[HSE06+BSE] Rb2TeO3 (space group P321), +0.75% biaxial strain in the (0001) plane: binding energy of the lowest direct exciton = 1.838 eV, energy of the lowest bright exciton = 3.403 eV, refractive index at 589 nm with excitons = 1.822